[harmonic transition-state theory on optB88-vdW//rev-vdW-DF2] the reaction TiF2* + H* → TiF* + HF* on Si-terminated C54-TiSi2(111) (remark: the same calculation in rev-vdW-DF2 missed its lab check on barriers; the saddle is only one stage's, and another may be higher; DFT didn't follow the whole path): log10 of the forward rate constant in site⁻¹ s⁻¹ at 200 °C and unit coverages = -1.4, log10 of the forward rate constant in site⁻¹ s⁻¹ at 300 °C and unit coverages = 1.1, log10 of the forward rate constant in site⁻¹ s⁻¹ at 400 °C and unit coverages = 2.9, log10 of the site-normalized backward rate constant in s⁻¹ at unit coverages, 300 °C = 11.4
[r²SCAN+rVV10] initially bare Si0.5Ge0.5(100), with buckled dimers (p(2×2)), after adsorbing 16.3 F per nm², in-plane supercell area: 1.23 nm2 (remark: a rebuilt layer, which a real surface needn't reach; one random arrangement of the alloy; this method missed its lab check on level shifts): HOMO level of the slab's upper half relative to vacuum = -6.46 eV, lowest unoccupied state in the upper half of the slab, referenced to the vacuum level = -4.92 eV
[r2SCAN] amorphous Ga-Zn-O with Ga:Zn = 1:1, Ga atom (bonded to 4 O and 1 H; to 4 O without the defect; 1.82 Å from the defect) at an O vacancy holding two H (charge 0; as two H on metals; the missing O was bonded to 2 Ga and 1 Zn; nearest metals Ga at 1.8 Å, Zn at 1.9 Å, Ga at 2.2 Å, Zn at 3.2 Å and Ga at 3.2 Å) (remark: not checked against measurements; a learned potential made the glass; with the core hole its sign may differ): Ga 1s XPS binding energy shift (initial-state approximation) referenced to the mean of all Ga sites in the defect-free film = 0.23 eV, initial-state Ga 1s core-level binding energy shift relative to the same atom in the defect-free structure = 0.30 eV
[HSE06 on r²SCAN+rVV10 geometries] wurtzite GaN with Ca on 4.17% of the cation sites and Zr on 4.17% of the cation sites, stress-free, one quasi-random Ga44Ca2Zr2N48 cell (remark: this method missed its lab check): computed E_g (counting any defect levels) = 3.2 eV
[HSE06 ΔSCF on r²SCAN+rVV10 geometries] α-cristobalite SiO₂ (101) with silanol number α_OH = 4.9 nm⁻² (single silanols), C atom (in C13H17Hf; bonded to 3 H and Hf) of the adsorbed product of the step O-H* + Hf(MeCp)2Me(OMe) → O-Hf(MeCp)2Me* + MeOH, at a coverage of 0.61/nm² (remark: its lab check passed, but had no case like this; the product may have lower forms): C 1s binding energy (referenced to the vacuum level of the adsorbate-free surface, calibrated to one measured line) = 288.82 eV
[HSE06] cuprostibite (Cu₂Sb) (remark: not checked against measurements): Sharvin conductance per unit area through the (001) plane = 0.545 ×10¹⁵ S/m², Sharvin conductance per unit area through the (100) plane = 0.686 ×10¹⁵ S/m², Sharvin conductance per unit area through the (110) plane = 0.675 ×10¹⁵ S/m², Sharvin conductance per unit area through the (101) plane = 0.639 ×10¹⁵ S/m², Sharvin conductance per unit area through the (111) plane = 0.646 ×10¹⁵ S/m², average Sharvin conductance per unit area over all plane orientations = 0.634 ×10¹⁵ S/m²
[HSE06 on r²SCAN geometries] InGaZnO₄ in a low-density amorphous state at 5.24 g/cm³, Ga atom (bonded to 4 O at 1.81 to 1.88 Å), undefected host, quenched structure no. 5 (remark: such values missed their lab check; a learned potential made the glass): ⁷¹Ga quadrupolar coupling constant C_Q = -12.8 MHz
[LAK + defect scattering theory] tetragonal Ru₂Al₃ (I4/mmm), substitutional Cu impurity at the Al site (CuAl), aluminum site, Wyckoff 2a (remark: not checked against measurements): direction-averaged residual resistivity per atomic percent in the dilute limit = 29.4 μΩ cm per at.%
[BEEF-vdW on rescaled rev-vdW-DF2 geometries] O in place of one Ta atom 3.3 Å below the N-terminated ε-TaN(10-11) surface, O relaxes off the site (remark: the same calculation in rev-vdW-DF2 missed its lab check on pure metals; metastable, as the impurity lies over 1 eV lower away from the site): formation energy of substitutional O on the Ta site relative to H₂O(g) − H₂(g) and Ta(s) = 4.02 eV
[a collision-limit estimate on PBE0-D3(BJ)] the gas-phase reaction YCl3(PH3) → YCl3 + PH3 (remark: not checked against measurements): upper limit of log10 k∞ (k∞ in s⁻¹) at 200 °C = 7.4, upper limit of log10 k∞ (k∞ in s⁻¹) at 300 °C = 9.1, upper limit of log10 k∞ (k∞ in s⁻¹) at 400 °C = 10.2
[ωB97M-V//ωB97X-D3(BJ)] gaseous Hf(SiCl3)Cl3, name: trichloro(trichlorosilyl)hafnium: Hf 5d contribution to the orbital occupied by the extra electron at the optimized anion geometry = 65 %, Cl 3p contribution to the orbital occupied by the extra electron at the optimized anion geometry = 12 %, Hf 6s contribution to the orbital occupied by the extra electron at the optimized anion geometry = 6 %, proportion of the added electron's orbital lying outside the occupied shells of the free atoms at the optimized anion geometry = 12 %, root-mean-square (RMS) radius of the orbital occupied by the extra electron in the geometry-optimized anion = 1.8 angstrom
[CCSD(T)//ωB97X-D3(BJ)] polar dissociation of an isolated SnBr₃I molecule to SnBr₃⁺ and I⁻ by electron impact (remark: not checked against measurements): thermochemical threshold at 0 K = 7.63 eV
[r²SCAN+rVV10] orthorhombic Pca2₁ Hf₀.₅Zr₀.₅O₂, film orientation (101), biaxial strain +3%, alloy model: one Hf₁₆Zr₁₆O₆₄ SQS, domain state: single, tensor axes: 1 = long axis, 3 = P direction from the fluorite reference (remark: not checked against measurements): C44 = 77 GPa, C55 = 39 GPa, C66 = 99 GPa
[rev-vdW-DF2] pristine Ag(111), ordered monolayer of the thiol C6H6S (R-SH → RS* + ½ H2, R = phenyl) (remark: this kind of calculation missed its lab check; without the metal adatoms that real thiolates bind): optimal packing density among 3.47, 3.97 and 4.63 (lowest energy per molecule) = 3.47 molecules/nm²
[r²SCAN+rVV10//rev-vdW-DF2] reaction of gaseous W(CO)₆ with 2/3 Si₃H₈(g) to give solid WSi₂, 6 CO(g) and 8/3 H₂(g) (remark: this method missed its lab check, putting depositions too far uphill): electronic reaction energy ΔE_r = 3.61 eV, free energy of reaction, ΔG_r, at 200 °C and a partial pressure of 1 bar for each gas = -1.08 eV, free energy of reaction, ΔG_r, at 300 °C and a partial pressure of 1 bar for each gas = -1.97 eV, free energy of reaction, ΔG_r, at 400 °C and a partial pressure of 1 bar for each gas = -2.84 eV
[ωB97M-V/SMD//B3LYP-D4] the aqueous cleavage of the Si-N bond of Si(NH2)3-NHCH3 (a cluster model of SiCN) by water (helped by H3PO4), 3 further explicit waters, etchant at 1 mol/L, associative path (remark: this method missed its lab check): reactant-complex free energy at 25 °C, referenced to the free reactants = -28.1 kJ/mol, first transition-state free energy referenced to the reactants at infinite separation (silicon–oxygen bond formation, 25 °C) = -3.5 kJ/mol, ΔG(INT1, adduct) at 25 °C relative to separated reactants = -29.1 kJ/mol, G_rel of the 2nd TS (2 H transfers, T = 25 °C, zero at isolated reactants) = -23.8 kJ/mol, G(INT2, adduct) − G(separated reactants) at 25 °C = -85.5 kJ/mol, free energy of the third transition state (Si-N bond breaking) with respect to the isolated reactants at 25 °C = -41.6 kJ/mol